First-principles data

Compound & Functional & Remark & Result \\
\hline
gas-phase proton-transfer reaction Co(CH$_{2}$CHCH$_{2}$)(CO)$_{3}$ + H$_{2}$O$_{2}$ → Co(OOH)(CO)$_{3}$ + CH$_{3}$CHCH$_{2}$ & ωB97M-V//ωB97X-D3(BJ) & this method missed its lab check on transition metals' reaction enthalpies & enthalpy of reaction at 298 K 7.7 kJ mol⁻¹; reaction Gibbs free energy (T = 100 °C, p = 1 bar) -15.8 kJ mol⁻¹; reaction Gibbs free energy (T = 200 °C, p = 1 bar) -21.8 kJ mol⁻¹; reaction Gibbs free energy (T = 300 °C, p = 1 bar) -27.9 kJ mol⁻¹; reaction Gibbs free energy (T = 400 °C, p = 1 bar) -33.9 kJ mol⁻¹ \\
the gas-phase ligand exchange Ta((CH3)3CN)(N(CH3)2)3 + BH3 → TaH((CH3)3CN)(N(CH3)2)2 + BH2N(CH3)2 & r2SCAN-D4//ωB97X-D3(BJ) & not checked against measurements & enthalpy of reaction at 298 K -77.3 kJ mol⁻¹ \\
formation of RhH(SiH$_{3}$)$_{2}$(PF$_{3}$)$_{3}$ from RhH(PF$_{3}$)$_{3}$ and Si$_{2}$H$_{6}$ by gas-phase oxidative addition & r2SCAN-D4//ωB97X-D3(BJ) & the same calculation in ωB97M-V missed its lab check on transition metals' reaction enthalpies & enthalpy of reaction at 298 K -137.6 kJ mol⁻¹ \\
metathesis reaction Ti(CH$_{3}$)Cl$_{3}$ + SiH(CH$_{3}$)$_{3}$ → TiHCl$_{3}$ + Si(CH$_{3}$)$_{4}$ in the gas phase & PBE0-D3(BJ)//ωB97X-D3(BJ) & not checked against measurements & enthalpy of reaction at 298 K 16.4 kJ mol⁻¹ \\
gas-phase reaction of RuCl4 with (CH3)2NNH2 to form Ru(CH3N(CH3)NH)Cl3 by proton transfer and HCl elimination & ωB97M-V//ωB97X-D3(BJ) & this method missed its lab check on transition metals' reaction enthalpies; a ground state's spin is unsure & enthalpy of reaction at 298 K -73.0 kJ mol⁻¹; reaction Gibbs free energy (T = 100 °C, p = 1 bar) -61.4 kJ mol⁻¹; reaction Gibbs free energy (T = 200 °C, p = 1 bar) -58.7 kJ mol⁻¹; reaction Gibbs free energy (T = 300 °C, p = 1 bar) -56.3 kJ mol⁻¹; reaction Gibbs free energy (T = 400 °C, p = 1 bar) -54.0 kJ mol⁻¹ \\
vapor-phase ligand metathesis of TiI4 with GeH4 giving TiHI3 and GeH3I & PBE0-D3(BJ)//ωB97X-D3(BJ) & not checked against measurements & enthalpy of reaction at 298 K 98.1 kJ mol⁻¹ \\
the gas-phase insertion WCl5 + SiHCl → W(SiHCl2)Cl4 & PW6B95-D3(BJ)//ωB97X-D3(BJ) & the same calculation in ωB97M-V missed its lab check on transition metals' reaction enthalpies; strong spin-orbit coupling is left out; the bond is only partly broken in the product & enthalpy of reaction at 298 K -220.4 kJ mol⁻¹ \\
gas-phase proton-transfer reaction Ti(NH$_{2}$)I$_{3}$ + NH$_{3}$ → Ti(NH$_{2}$)$_{2}$I$_{2}$ + HI & ωB97M-V//ωB97X-D3(BJ) & this method missed its lab check on transition metals' reaction enthalpies & enthalpy of reaction at 298 K 45.9 kJ mol⁻¹; reaction Gibbs free energy (T = 100 °C, p = 1 bar) 48.3 kJ mol⁻¹; reaction Gibbs free energy (T = 200 °C, p = 1 bar) 48.0 kJ mol⁻¹; reaction Gibbs free energy (T = 300 °C, p = 1 bar) 47.3 kJ mol⁻¹; reaction Gibbs free energy (T = 400 °C, p = 1 bar) 46.3 kJ mol⁻¹ \\
gas-phase proton-transfer reaction WO(OH)3Cl + H2O → WO(OH)4 + HCl & PW6B95-D3(BJ)//ωB97X-D3(BJ) & the same calculation in ωB97M-V missed its lab check on transition metals' reaction enthalpies & enthalpy of reaction at 298 K 26.5 kJ mol⁻¹ \\
gas-phase protolysis TaH3Cp2 + CH3C(O)OH → TaH2(CH3C(O)O)Cp2 + H2 & ωB97M-V//ωB97X-D3(BJ) & this method missed its lab check on transition metals' reaction enthalpies & enthalpy of reaction at 298 K -48.6 kJ mol⁻¹; reaction Gibbs free energy (T = 100 °C, p = 1 bar) -26.9 kJ mol⁻¹; reaction Gibbs free energy (T = 200 °C, p = 1 bar) -21.1 kJ mol⁻¹; reaction Gibbs free energy (T = 300 °C, p = 1 bar) -15.5 kJ mol⁻¹; reaction Gibbs free energy (T = 400 °C, p = 1 bar) -10.1 kJ mol⁻¹ \\
the gas-phase protolysis Sn(NH2)3Cl + NH3 → Sn(NH2)4 + HCl & PBE0-D3(BJ)//ωB97X-D3(BJ) & - & enthalpy of reaction at 298 K 97.4 kJ mol⁻¹ \\
metathesis reaction TaH(CH$_{3}$)$_{2}$Cl$_{2}$ + BH$_{3}$ → TaH$_{2}$(CH$_{3}$)Cl$_{2}$ + BH$_{2}$CH$_{3}$ in the gas phase & r2SCAN-D4//ωB97X-D3(BJ) & not checked against measurements & enthalpy of reaction at 298 K -7.8 kJ mol⁻¹ \\